Relaxed structures from a DFT study of a Ge dangling bond (backed by two Si and one Ge) near the interface of SiO2 on relaxed Si0.75Ge0.25(001)

They can include metastable forms and reference structures, such as a clean host or a free molecule. Learned potentials proposed many of the starting structures, and made any amorphous part.

A reaction's end (Ge24H5O73Si112, net moment 1 μB), relaxed in r2SCAN:
214
Lattice="10.9898 0 0 0 10.9898 0 0.0872 0.6446 30.3031" pbc="T T T"
H 2.731 8.35 0.026
O 10.641 5.247 0.126
O 10.914 0.379 0.295
O 5.284 9.134 0.427
O 3.507 10.963 0.375
Ge 6.606 1.216 0.538
Ge 1.727 7.324 0.537
Si 4.691 4.71 0.702
Si 6.567 6.273 0.715
Si 0.953 1.544 0.826
Si 9.863 10.201 0.774
Si 9.505 4.371 0.886
Si 5.769 8.238 1.72
Si 2.735 0.411 1.793
Si 5.595 2.915 1.935
Si 2.874 5.706 1.882
Si 0.11 8.506 1.915
Si 8.204 0.214 2.043
Si 10.822 2.974 2.185
Si 8.206 5.672 2.25
Si 4.211 7.108 3.229
Si 1.54 9.833 3.227
Si 4.147 1.617 3.26
Si 1.445 4.342 3.259
Si 9.688 7.157 3.312
Si 6.942 9.674 3.266
Si 9.527 1.557 3.478
Si 6.93 4.166 3.463
Ge 5.504 0.123 4.597
Si 2.861 8.465 4.634
Ge 0.07 0.147 4.659
Si 2.8 2.976 4.652
Ge 0.054 5.705 4.661
Ge 5.506 5.656 4.676
Si 8.339 8.46 4.716
Si 8.276 2.915 4.878
Ge 6.871 1.495 6.126
Ge 1.443 1.587 6.064
Si 4.13 4.304 6.09
Si 9.684 4.326 6.117
Ge 1.462 7.104 6.055
Ge 6.948 7.053 6.072
Si 4.163 9.793 6.071
Si 9.684 9.798 6.104
Si 2.819 0.179 7.446
Si 5.542 8.446 7.436
Si 0.054 2.949 7.457
Si 5.5 2.932 7.457
Si 2.795 5.685 7.452
Si 8.312 5.677 7.475
Si 0.056 8.444 7.464
Si 8.314 11.147 7.475
Si 4.154 1.57 8.822
Si 9.665 1.573 8.803
Si 1.436 4.298 8.8
Si 6.928 4.278 8.795
Si 4.165 7.076 8.787
Si 9.655 7.082 8.812
Si 1.452 9.794 8.811
Si 6.933 9.784 8.806
Si 8.312 2.938 10.165
Si 2.813 2.958 10.167
Ge 5.524 5.666 10.16
Ge 11.013 5.656 10.164
Si 2.826 8.435 10.18
Si 8.287 8.448 10.175
Ge 0.05 11.167 10.188
Ge 5.559 11.174 10.196
Ge 1.459 1.603 11.59
Ge 6.976 1.597 11.628
Si 4.15 4.3 11.568
Si 9.635 4.29 11.563
Ge 1.445 7.026 11.568
Ge 6.916 7.071 11.579
Si 4.181 9.788 11.574
Si 9.636 9.79 11.56
Si 0.057 3.006 12.937
Si 5.543 3.008 12.949
Si 8.277 5.652 12.933
Si 10.974 8.381 12.874
Si 2.86 11.18 12.932
Si 2.796 5.618 12.98
Si 5.517 8.431 12.974
Si 8.369 11.17 12.997
Si 1.402 9.748 14.107
Si 4.25 1.593 14.287
Si 9.657 6.975 14.28
Si 4.091 7.055 14.306
Si 6.987 9.749 14.287
Si 9.759 1.703 14.415
Si 1.44 4.267 14.405
Si 6.848 4.42 14.351
H 10.806 2.341 15.434
Si 8.227 3.033 15.631
Si 2.653 8.414 15.561
Si 8.329 8.356 15.647
Ge 0.105 11.032 15.638
Ge 5.664 11.162 15.642
Si 2.801 2.801 15.73
Ge 0.057 5.705 15.805
Ge 5.446 5.812 15.798
Ge 3.741 10.148 16.709
Si 1.993 0.807 16.862
Si 10.101 9.285 16.871
Si 7.082 1.562 16.992
Si 0.887 7.672 16.962
Si 4.173 4.218 17.063
Si 6.872 7.251 17.148
Ge 9.682 4.153 17.196
O 10.773 2.809 17.709
O 8.316 0.925 17.892
O 7.522 6.131 18.133
O 3.24 5.029 18.197
O 6.314 8.407 18.19
H 3.959 9.729 18.151
Si 5.467 2.638 18.26
O 9.723 9.752 18.412
O 1.852 0.665 18.532
H 0.116 2.935 18.604
O 1.136 7.566 18.614
O 4.336 1.542 18.733
Si 8.719 5.454 18.976
Si 8.828 10.934 19.064
O 0.832 5.094 19.339
Si 2.89 1.507 19.448
Si 2.335 4.521 19.437
O 2.175 2.943 19.457
O 9.753 6.623 19.457
O 6.144 3.185 19.629
Si 0.365 6.614 19.672
Si 6.453 9.068 19.665
O 7.48 10.307 19.709
O 9.713 0.718 20.2
O 5 9.597 20.189
O 8.074 4.794 20.317
Si 6.616 4.229 20.747
O 5.512 5.404 20.838
O 6.977 7.985 20.768
O 2.946 4.926 20.865
O 3.78 7.388 20.87
O 3.139 1.056 20.967
O 0.765 6.929 21.199
Si 4.094 5.9 21.41
Si 4.182 8.863 21.39
Si 10.248 11.3 21.68
O 9.927 9.727 21.838
O 2.855 9.645 21.853
O 0.844 0.476 21.957
O 6.734 3.438 22.139
Si 2.426 11.189 22.129
Si 6.725 8.026 22.375
O 5.251 8.678 22.619
O 9.438 1.137 22.803
Si 0.427 6.647 22.751
O 6.847 6.528 22.944
O 4.034 5.867 23.019
O 10.919 5.151 23.123
O 10.102 7.491 23.116
O 7.819 8.916 23.146
Si 9.428 8.933 23.145
O 2.969 0.586 23.598
O 1.735 6.994 23.648
O 4.983 2.223 23.745
Si 6.334 3.086 23.659
Si 9.056 1.835 24.21
O 7.491 2.162 24.272
Si 3.09 6.332 24.252
O 9.914 3.172 24.362
Si 10.033 4.763 24.431
Si 7.032 5.864 24.408
O 6.188 4.481 24.477
O 8.589 5.48 24.548
O 9.913 9.581 24.507
Si 3.925 1.385 24.632
O 2.778 5.032 25.139
O 3.882 7.408 25.161
O 3.011 2.442 25.435
O 9.359 0.913 25.493
O 6.483 6.936 25.503
O 4.656 11.425 25.733
O 10.831 5.174 25.768
Si 10.068 10.497 25.789
O 0.667 10.682 26.011
Si 3.151 3.863 26.175
Si 5.121 7.518 26.207
O 5.224 9.058 26.697
O 4.604 4.051 26.855
Si 4.492 10.467 27.044
O 9.408 9.8 27.096
O 2.908 10.256 27.299
O 2.155 3.896 27.42
Si 10.572 5.13 27.354
Si 1.432 10.863 27.423
O 4.856 6.594 27.509
O 9.077 5.656 27.7
O 1.365 1.428 27.798
O 10.71 3.611 27.95
Si 5.137 5.068 27.991
O 0.665 6.152 28.017
O 6.707 4.711 28.11
Si 1.176 2.95 28.261
O 5.068 11.099 28.439
O 0.618 10.007 28.528
Si 10.049 9.524 28.554
Si 7.948 5.439 28.832
O 10.082 7.979 28.979
O 4.436 4.903 29.442
Si 0.314 6.972 29.376
O 7.374 6.82 29.502
H 7.408 2.393 29.611
O 9.233 10.333 29.686
O 1.549 3.035 29.823
O 8.563 4.489 30.01
Si 5.068 11.233 30.079

A reaction's end (Ge24H5O73Si112, net moment 1 μB), relaxed in HSE06:
214
Lattice="10.9898 0 0 0 10.9898 0 0.0872 0.6446 30.3031" pbc="T T T"
H 2.724 8.338 0.047
O 10.614 5.267 0.153
O 10.911 0.355 0.332
O 5.292 9.116 0.439
O 3.517 10.94 0.405
Ge 6.607 1.202 0.549
Ge 1.718 7.314 0.558
Si 4.689 4.714 0.724
Si 0.954 1.524 0.827
Si 6.57 6.262 0.751
Si 9.863 10.182 0.81
Si 9.498 4.368 0.912
Si 5.769 8.231 1.739
Si 2.735 0.401 1.807
Si 5.59 2.904 1.94
Si 2.872 5.701 1.904
Si 0.109 8.492 1.943
Si 8.201 0.207 2.062
Si 10.832 2.966 2.187
Si 8.205 5.659 2.283
Si 4.207 7.108 3.242
Si 1.539 9.827 3.242
Si 4.144 1.614 3.27
Si 1.447 4.333 3.274
Si 9.685 7.15 3.335
Si 6.941 9.666 3.283
Si 9.528 1.555 3.484
Si 6.921 4.15 3.474
Ge 5.501 0.118 4.604
Si 2.859 8.463 4.646
Ge 0.065 0.141 4.668
Si 2.802 2.97 4.664
Ge 5.501 5.648 4.683
Ge 0.053 5.697 4.673
Si 8.337 8.454 4.732
Si 8.274 2.907 4.886
Ge 6.869 1.486 6.136
Ge 1.439 1.583 6.07
Si 4.129 4.298 6.103
Si 9.679 4.321 6.12
Ge 6.945 7.043 6.08
Ge 1.462 7.099 6.067
Si 4.16 9.79 6.078
Si 9.683 9.79 6.118
Si 2.814 0.173 7.449
Si 5.539 8.44 7.434
Si 5.501 2.927 7.468
Si 0.049 2.95 7.456
Si 2.796 5.679 7.461
Si 8.312 5.668 7.48
Si 0.054 8.436 7.478
Si 8.315 11.141 7.484
Si 4.143 1.565 8.822
Si 9.665 1.577 8.8
Si 1.429 4.294 8.8
Si 6.935 4.271 8.802
Si 4.166 7.074 8.788
Si 9.653 7.067 8.821
Si 1.454 9.791 8.817
Si 6.928 9.772 8.802
Si 8.32 2.932 10.173
Si 2.798 2.953 10.164
Ge 11.012 5.641 10.181
Ge 5.529 5.664 10.157
Si 2.829 8.43 10.181
Si 8.283 8.438 10.169
Ge 0.056 11.18 10.183
Ge 5.546 11.161 10.184
Si 4.138 4.298 11.546
Si 9.631 9.798 11.526
Ge 1.463 1.601 11.613
Ge 6.955 1.583 11.603
Si 9.646 4.267 11.593
Ge 1.446 7.03 11.57
Ge 6.921 7.062 11.586
Si 4.181 9.778 11.578
Si 10.972 8.414 12.843
Si 5.534 3.01 12.912
Si 8.293 5.646 12.938
Si 2.869 11.171 12.944
Si 0.05 2.969 12.996
Si 2.799 5.61 12.97
Si 5.513 8.421 12.979
Si 8.339 11.15 12.961
Si 1.381 9.768 14.116
Si 9.678 7.005 14.246
Si 4.272 1.595 14.276
Si 9.675 1.585 14.319
Si 6.854 4.393 14.319
Si 4.095 7.041 14.31
Si 6.996 9.725 14.289
Si 1.464 4.259 14.408
Si 2.651 8.421 15.549
Si 8.256 3.004 15.572
Ge 0.093 11.122 15.611
Ge 5.702 11.171 15.641
Si 2.84 2.814 15.718
Ge 0.12 5.775 15.747
Si 8.351 8.334 15.654
Ge 5.497 5.808 15.791
Ge 3.755 10.16 16.677
Si 2.016 0.826 16.823
Si 10.113 9.336 16.837
Ge 9.43 4.534 16.927
Si 7.126 1.588 17.005
Si 4.208 4.225 17.044
Si 0.885 7.719 16.965
Si 6.869 7.284 17.177
O 10.769 2.616 17.855
O 8.383 1.014 17.958
H 10.012 2.056 18.065
O 6.272 8.516 18.119
H 3.935 9.748 18.128
Si 5.476 2.64 18.247
O 3.276 5.024 18.18
O 7.357 6.293 18.374
O 9.689 9.764 18.385
O 1.874 0.666 18.494
O 1.103 7.569 18.612
O 4.345 1.527 18.669
H 0.278 2.725 18.673
Si 8.644 5.509 18.942
Si 8.815 10.921 19.088
O 0.869 5.088 19.31
Si 2.915 1.5 19.409
O 2.197 2.94 19.419
Si 2.368 4.522 19.417
O 9.751 6.581 19.466
Si 6.411 9.096 19.625
O 6.072 3.164 19.655
Si 0.362 6.585 19.66
O 7.441 10.337 19.689
O 9.719 0.689 20.218
O 8.088 4.698 20.241
O 4.962 9.606 20.165
Si 6.627 4.199 20.739
O 6.943 8.017 20.727
O 2.988 4.915 20.841
O 3.169 1.056 20.927
O 5.548 5.391 20.884
O 3.803 7.381 20.89
O 0.759 6.896 21.189
Si 4.118 5.889 21.42
Si 4.179 8.87 21.384
Si 10.288 11.322 21.701
O 2.858 9.66 21.848
O 0.881 0.534 21.936
O 10.008 9.752 21.894
O 6.787 3.41 22.127
Si 2.457 11.214 22.108
Si 6.726 8.058 22.337
O 5.26 8.715 22.602
Si 0.431 6.649 22.747
O 9.48 1.168 22.812
O 6.859 6.573 22.933
O 4.021 5.853 23.025
O 10.924 5.161 23.143
O 10.115 7.502 23.11
O 7.835 8.954 23.069
Si 9.438 8.939 23.154
O 3.004 0.615 23.573
Si 6.373 3.083 23.648
O 1.739 7.001 23.638
O 5.03 2.213 23.741
Si 9.088 1.851 24.223
O 7.523 2.168 24.283
Si 3.084 6.336 24.254
O 9.925 3.195 24.387
O 6.213 4.491 24.437
Si 10.033 4.785 24.446
Si 7.037 5.885 24.385
O 8.591 5.506 24.534
Si 3.955 1.399 24.623
O 9.833 9.539 24.562
O 2.763 5.049 25.155
O 3.883 7.407 25.159
O 3.05 2.47 25.409
O 9.399 0.92 25.494
O 6.477 6.941 25.487
O 4.652 11.435 25.741
O 10.809 5.2 25.791
Si 10.053 10.484 25.81
O 0.659 10.616 26.006
Si 3.154 3.876 26.177
Si 5.124 7.525 26.199
O 5.224 9.067 26.68
O 4.596 4.087 26.869
Si 4.49 10.468 27.045
O 9.389 9.838 27.135
O 2.906 10.254 27.293
O 2.15 3.867 27.413
Si 10.561 5.122 27.375
Si 1.424 10.84 27.41
O 4.877 6.615 27.511
O 1.336 1.411 27.747
O 9.069 5.641 27.736
O 10.704 3.596 27.942
Si 5.136 5.093 28.009
O 6.698 4.712 28.145
O 0.659 6.125 28.051
Si 1.164 2.923 28.241
O 0.619 10.007 28.536
O 5.057 11.081 28.451
Si 10.051 9.529 28.573
Si 7.942 5.429 28.867
O 10.09 7.979 28.963
Si 0.303 6.967 29.391
O 4.43 4.945 29.457
O 7.376 6.807 29.543
H 7.409 2.38 29.621
O 9.241 10.311 29.723
O 1.537 2.982 29.802
O 8.558 4.477 30.041
Si 5.069 11.212 30.092

A reaction's end (Ge24H5O73Si112, net moment 1 μB), relaxed in HSE06:
214
Lattice="10.9898 0 0 0 10.9898 0 0.0872 0.6446 30.3031" pbc="T T T"
H 2.722 8.35 0.044
O 10.615 5.272 0.158
O 10.91 0.366 0.33
O 3.512 10.947 0.407
Ge 6.602 1.21 0.549
O 5.285 9.121 0.451
Ge 1.718 7.326 0.558
Si 4.688 4.719 0.73
Si 0.952 1.532 0.833
Si 6.566 6.269 0.753
Si 9.861 10.192 0.805
Si 9.495 4.375 0.913
Si 5.766 8.235 1.746
Si 2.732 0.408 1.81
Si 5.591 2.912 1.944
Si 2.869 5.711 1.902
Si 0.106 8.502 1.941
Si 8.199 0.216 2.059
Si 10.827 2.974 2.188
Si 8.203 5.667 2.282
Si 4.202 7.114 3.245
Si 1.535 9.836 3.243
Si 4.142 1.621 3.269
Si 1.442 4.345 3.268
Si 9.682 7.16 3.331
Si 6.94 9.676 3.281
Si 9.524 1.563 3.485
Si 6.921 4.159 3.477
Ge 5.498 0.125 4.602
Si 2.856 8.471 4.646
Ge 0.064 0.153 4.669
Si 2.8 2.985 4.653
Ge 0.049 5.705 4.67
Ge 5.499 5.658 4.683
Si 8.336 8.465 4.727
Si 8.273 2.916 4.888
Ge 6.864 1.495 6.133
Ge 1.44 1.604 6.06
Si 4.123 4.307 6.097
Si 9.678 4.33 6.123
Ge 1.455 7.108 6.063
Ge 6.944 7.056 6.075
Si 4.157 9.799 6.078
Si 9.678 9.801 6.113
Si 2.812 0.196 7.436
Si 5.539 8.451 7.433
Si 8.309 0.159 7.479
Si 5.495 2.938 7.462
Si 0.054 2.961 7.457
Si 2.79 5.687 7.454
Si 8.308 5.682 7.475
Si 0.047 8.447 7.471
Si 4.143 1.576 8.82
Si 9.664 1.583 8.789
Si 1.431 4.308 8.806
Si 6.927 4.284 8.791
Si 4.159 7.081 8.775
Si 9.648 7.079 8.818
Si 1.444 9.819 8.791
Si 6.926 9.785 8.805
Si 8.325 2.949 10.147
Si 2.825 8.468 10.135
Si 2.801 2.96 10.166
Ge 5.513 5.666 10.151
Ge 11.012 5.663 10.18
Si 8.278 8.446 10.171
Ge 0.041 11.178 10.181
Ge 5.553 11.183 10.186
Ge 1.444 7.096 11.529
Si 9.623 9.795 11.545
Ge 1.445 1.609 11.597
Ge 6.981 1.61 11.593
Si 4.139 4.298 11.56
Si 9.636 4.279 11.578
Ge 6.903 7.07 11.574
Si 4.17 9.791 11.553
Si 5.55 3.008 12.929
Si 8.269 5.647 12.92
Si 2.784 5.668 12.907
Si 10.971 8.417 12.868
Si 2.837 11.161 12.913
Si 11.021 2.975 12.982
Si 5.496 8.435 12.96
Si 8.344 11.171 12.965
Si 1.375 9.783 14.141
Si 4.258 1.565 14.222
Si 9.643 6.994 14.245
Si 9.68 1.596 14.343
Si 1.411 4.378 14.303
Si 6.857 4.405 14.343
Si 4.08 7.048 14.285
Si 6.958 9.762 14.269
Si 3.034 3.146 15.389
Si 2.629 8.393 15.538
Si 8.248 2.987 15.605
Si 8.339 8.387 15.606
Ge 0.086 11.12 15.649
Ge 5.635 11.169 15.648
Ge 11.024 5.732 15.771
Ge 5.49 5.857 15.783
Ge 3.756 10.063 16.731
H 2.323 1.999 16.755
Si 10.103 9.324 16.824
Si 0.859 7.68 16.948
Si 7.078 1.56 17.002
Si 4.231 4.266 17.028
Si 1.924 0.552 17.106
Ge 9.711 4.12 17.137
Si 6.926 7.272 17.114
O 10.804 2.775 17.598
O 8.285 0.93 17.934
O 7.578 6.117 18.052
H 4.045 9.565 18.135
Si 5.422 2.61 18.232
O 3.242 4.988 18.161
O 6.382 8.401 18.185
O 9.712 9.76 18.372
H 0.224 2.919 18.454
O 1.093 7.53 18.596
O 4.293 1.5 18.68
O 1.861 0.455 18.776
Si 8.722 5.395 18.925
Si 8.837 10.924 19.073
O 0.852 5.045 19.302
O 2.165 2.884 19.404
Si 2.35 4.466 19.4
Si 2.907 1.461 19.507
O 9.753 6.533 19.465
O 6.005 3.179 19.63
Si 0.365 6.551 19.655
Si 6.491 9.041 19.666
O 7.513 10.279 19.743
O 9.743 0.691 20.2
O 8.029 4.71 20.223
O 5.027 9.555 20.166
Si 6.574 4.203 20.718
O 2.978 4.88 20.816
O 6.995 7.949 20.763
O 5.521 5.417 20.854
O 3.764 7.376 20.885
O 3.234 1.133 21.043
O 0.768 6.85 21.184
Si 4.083 5.881 21.401
Si 4.204 8.85 21.377
Si 10.31 11.319 21.679
O 2.905 9.678 21.832
O 0.909 0.506 21.922
O 9.997 9.757 21.898
O 6.719 3.414 22.105
Si 2.483 11.214 22.146
Si 6.744 8.013 22.365
O 5.272 8.665 22.601
Si 0.422 6.62 22.742
O 9.526 1.191 22.79
O 3.997 5.83 23.006
O 6.86 6.53 22.96
O 10.105 7.482 23.073
O 7.839 8.924 23.103
O 10.908 5.138 23.153
Si 9.445 8.926 23.152
O 2.986 0.569 23.637
Si 6.352 3.063 23.632
O 1.725 6.979 23.639
O 5.011 2.193 23.75
Si 9.088 1.836 24.202
O 7.52 2.142 24.218
Si 3.076 6.316 24.247
O 9.914 3.18 24.431
Si 7.033 5.853 24.415
O 6.215 4.455 24.454
Si 10.03 4.769 24.468
O 8.59 5.491 24.571
O 9.877 9.497 24.564
Si 3.951 1.381 24.651
O 3.879 7.389 25.148
O 2.767 5.029 25.152
O 3.047 2.453 25.436
O 9.363 0.88 25.461
O 6.464 6.911 25.509
O 10.819 5.197 25.801
Si 10.052 10.467 25.801
O 4.672 11.431 25.764
O 0.653 10.641 26.011
Si 3.152 3.867 26.187
Si 5.107 7.509 26.204
O 5.206 9.05 26.685
O 4.595 4.075 26.88
O 9.388 9.826 27.13
Si 4.488 10.458 27.058
O 2.901 10.262 27.296
O 2.146 3.876 27.42
Si 10.562 5.129 27.385
Si 1.419 10.851 27.415
O 4.845 6.606 27.518
O 9.07 5.65 27.738
O 1.334 1.419 27.766
O 10.702 3.605 27.958
Si 5.128 5.089 28.017
O 6.695 4.725 28.143
O 0.658 6.136 28.056
Si 1.163 2.932 28.254
O 0.614 10.009 28.535
O 5.058 11.067 28.462
Si 10.047 9.532 28.573
Si 7.939 5.44 28.867
O 10.084 7.985 28.975
Si 0.301 6.976 29.398
O 4.43 4.935 29.467
O 7.371 6.818 29.543
H 7.4 2.388 29.618
O 9.238 10.324 29.717
O 1.54 2.997 29.814
O 8.552 4.488 30.042
Si 5.066 11.215 30.1
